Formula	Space group	Functional	Result
Ba3Ta2VO9	P-3m1	r²SCAN+U	ΔE to next VB (same spin) 0.09 eV
RbCoBr3	P63/mmc, hexagonal	r²SCAN+U+rVV10	ΔE to next VB (same spin) 0.00 eV
Gd3Au3Bi4	I-43d, cubic	r²SCAN+rVV10	ΔE to next VB (same spin) 0.01 eV
RbCuICl6	C2	r²SCAN+rVV10	ΔE to next VB (same spin) 0.27 eV
Fe2OF3	Cm, monoclinic	r²SCAN+U	ΔE to next VB (same spin) 1.19 eV; energy separation between the spin-up and spin-down valence-band maxima 0.12 eV
BaLaCrO4	I4mm	r²SCAN+U	ΔE to next VB (same spin) 0.04 eV
CrSb3(PO4)6	R3	r²SCAN+U	ΔE to next VB (same spin) 0.06 eV; energy separation between the spin-up and spin-down valence-band maxima 1.04 eV
CeMnAsO	P4/nmm, tetragonal	r²SCAN	ΔE to next VB (same spin) 0.75 eV
CsCuZnF6	P312, trigonal	r²SCAN	ΔE to next VB (same spin) 0.00 eV
ZnMnO2	I-42d, tetragonal	r²SCAN+U	ΔE to next VB (same spin) 0.00 eV
C16H28MnN10O10	P-1, triclinic	r²SCAN+rVV10	ΔE to next VB (same spin) 0.27 eV; energy separation between the spin-up and spin-down valence-band maxima 1.59 eV
Tl4PuO5	I4/m, tetragonal	r²SCAN	ΔE to next VB (same spin) 0.34 eV
CoGaRhO4	P4122, tetragonal	r²SCAN+U	ΔE to next VB (same spin) 0.08 eV
K2NaNpBr8	P2/m, monoclinic	r²SCAN+rVV10	ΔE to next VB (same spin) 0.00 eV
C20H32Cl2MnN4O12	P-1, triclinic	r²SCAN+rVV10	ΔE to next VB (same spin) 0.25 eV; energy separation between the spin-up and spin-down valence-band maxima 1.21 eV
Na6BiF12	P-1, triclinic	r²SCAN	ΔE to next VB (same spin) 0.07 eV; energy separation between the spin-up and spin-down valence-band maxima 0.03 eV
K4NiAs2	R-3m, rhombohedral	r²SCAN+rVV10	ΔE to next VB (same spin) 0.14 eV
KCuF5	Immm, orthorhombic	r²SCAN	ΔE to next VB (same spin) 0.19 eV
Rb2KUSe4	P2/m, monoclinic	r²SCAN+rVV10	ΔE to next VB (same spin) 0.16 eV
Mn2Si2O7	C2/m, monoclinic	r²SCAN+U	ΔE to next VB (same spin) 0.11 eV
RbCe(SO4)2·H2O	P21/c	r²SCAN+U	ΔE to next VB (same spin) 0.00 eV; energy separation between the spin-up and spin-down valence-band maxima 2.25 eV
Na6NiCl8	Fm-3m, cubic	r²SCAN+U	ΔE to next VB (same spin) 0.02 eV
Ag3Cr3TiS8	Cm	r²SCAN	ΔE to next VB (same spin) 0.24 eV
Li2MnV(PO4)2(OH)2	P-1, triclinic	r²SCAN+U	ΔE to next VB (same spin) 0.18 eV